* monoclinic HfO2, Ag_i defect, charge +2, spin 1/2, about Ci symmetry, nucleus: Hf with 7 O at 2.03 to 2.25 Å and 1 Ag at 2.59 Å, 2.59 Å from the atom with the most spin, mean of 2 alike: hybrid DFT (HSE06) (remark: hardly checked against measurements for such a metal; the isotropic part lacks core polarization) Hf-177 isotropic HFCC -9.37 MHz, axial part (A∥ − A_iso)/2 of the ¹⁷⁷Hf hyperfine tensor -0.60 MHz